DFT results

| Compound | Space group | Case | Method | Remark | net magnetization [μB per atom] | experiment |
|---|---|---|---|---|---|---|
| PuTe (plutonium telluride) | Pm-3m, no. 221 | - | LDA (VWN) | - | 2.92 | - |
| Ni<sub>5</sub>Cu<sub>2</sub>Au<sub>2</sub> | Immm, no. 71 | - | GGA-PBEsol | - | 0.19 | - |
| Fe<sub>3</sub>Ni<sub>2</sub> | P4/mmm, no. 123 | - | r2SCAN meta-GGA | - | 1.96 | Fe0.6Ni0.4 (alloy, Fm-3m): saturation moment per atom 1.82 μB |
| Gd6Cu2ZnAg3 | I4mm | - | GGA-PBEsol | - | 3.59 | - |
| Ti<sub>3</sub>MoCo<sub>4</sub> | R-3m, no. 166 | - | HSE06 hybrid DFT | doubtful | 0.71 | - |
| Y<sub>2</sub>Ni<sub>3</sub>MnGe<sub>4</sub> | P-4m2, no. 115 | - | v2-sregTM | - | 0.31 | - |
| NdGa<sub>2</sub>Sb | P4/mmm, no. 123 | - | r²SCAN+SOC | - | 0.79 | - |
| ZrVS<sub>3</sub>Se | Pm, no. 6 | +0.75% uniaxial strain along [010] | r²SCAN+rVV10 | - | 0.17 | - |